With r2SCAN on r2SCAN+rVV10 geometries, we obtain for a free-standing GeO2(110) thin film (rutile, P42/mnm, 6 cation layers) (2×1 cell, bare, 2 Y_Ge + 1 V_O per 36 Å² cell, dopants in the second cation layer) (remark: the same calculation in r2SCAN+rVV10 missed its lab check) a segregation energy from the film's middle (negative if favorable) of -0.050 eV per Y.
Calculations on an M-phase (P21/c) ZrO2 (-111) film with 6 layers of metal ions and vacuum on both sides (2×1 cell, bare, 2 Y_Zr + 1 V_O per 89 Å² cell, dopants in the second cation layer) with one-shot HSE06 on r2SCAN+rVV10 orbitals and geometries (remark: the same calculation in r2SCAN+rVV10 missed its lab check; includes a move of the O vacancy to the surface) yield a segregation energy from the film's middle (negative if favorable) of -0.288 eV per Y.
With r2SCAN+rVV10, we obtain for a free-standing (010) slab of polar orthorhombic (Pca21) HfO2 with 6 cation layers (polar axis c, 2×1 cell, bare, doped with 2 Y for Hf and 1 O vacancy per 53 Å² cell, dopants in the outermost cation layer at the face with the higher vacuum level before doping) (remark: this method missed its lab check; includes the doped film's leaving its phase with the dopants in the middle) a segregation energy from the film's middle (negative if favorable) of 0.225 eV per Y.